| compound | system | method | zero-point energy correction to the activation barrier from the adsorbed state [eV] | zero-point vibrational energy (ZPVE) correction to the transition state energy with respect to the isolated reactants [eV] | zero-point correction to the adsorption energy of the unreacted molecule [eV] | ZPE correction to the reaction energy from separated reactants to separated products [eV] |
|---|---|---|---|---|---|---|
| α-cristobalite SiO2(101) with 2.4 OSiMe3 and 2.4 OH per nm² | reaction O-H* + InMe3 → O-InMe2* + CH4 (first ligand exchange), 1.63 nm² cell | r2SCAN+rVV10 | -0.11 | -0.03 | 0.09 | 0.08 |